Calculations on hexagonal Bi5La3Mg(11-20) surface in P63/mcm, hexagonal with r2SCAN+rVV10 yield a surface formation energy of 0.73 J/m².
Measurements on Bi2Se3 (R-3m) find a formation enthalpy of -140.2 kJ/mol (298 K). With DFT (LDA), we obtain for rhombohedral Bi2Se3 (bismuth(III) selenide) in R-3m, rhombohedral a heat of formation of -0.36 eV/atom.
Calculations on α-Ga4GeO8 with G₀W₀@r2SCAN yield a calculated G₀W₀ gap of 5.08 eV.
With r2SCAN+rVV10, we obtain for the (0001) surface of Ca2Pt3O8 in R-3m a surface formation energy of 1.10 J/m².
With r2SCAN+D4, we obtain for orthorhombic RhTaTe4 in Pmn21, orthorhombic a net magnetic moment μ of 0.00 μ_B/atom.
Calculations on triclinic Al3Ba3N5 in P-1, triclinic with hybrid DFT (HSE06) yield a HSE06 frequency of the strongest IR mode of 582 cm^-1, a HSE06 integrated intensity of the strongest infrared band of 2150 km/mol per formula unit, a HSE06 total integrated infrared absorption intensity per unit volume of 68.15 km/mol per Å³, a HSE06 IR intensity ratio I_max/ΣI of 18 % and a frequency of the highest optical mode at Γ calculated with the HSE06 hybrid functional, neglecting LO–TO splitting of 751 cm^-1.
Calculations on trigonal InSe3Si in P-31m, trigonal with hybrid DFT (HSE06) yield a calculated E_gap of 1.64 eV.
With r2SCAN+U+rVV10, we obtain for the (001) surface of RbYMnWO6 in P21 a valence band maximum below the vacuum level of 2.26 eV.
Calculations on orthorhombic HfIr2Si in Cmcm, orthorhombic with DFT (r2SCAN) yield a heat of formation of -1.00 eV/atom.
With DFT (r2SCAN), we obtain for trigonal InO6Ru2 in P321, trigonal a compression modulus of 220 GPa.
With DFT (r2SCAN), we obtain for tetragonal B2V3 in P4/mbm, tetragonal a shear modulus of 215 GPa and an E-modulus of 509 GPa.
Calculations on orthorhombic O12P4Zr in Pbcn, orthorhombic with hybrid DFT (HSE06) yield a calculated E_gap of 6.32 eV.